compound  symmetry  functional  remark  enthalpy of mixing ΔH<sub>mix</sub> from the R-3m end members Fr<sub>3</sub>Ag<sub>3</sub>Sb<sub>2</sub> and Fr<sub>3</sub>Cu<sub>3</sub>Sb<sub>2</sub> [meV/atom]
Fr<sub>3</sub>Cu<sub>2</sub>AgSb<sub>2</sub>  C2/m  PET-MAD-S 1.6 (machine-learned potential)  doubtful: the cell and its end members may not have kept one structure  -0.335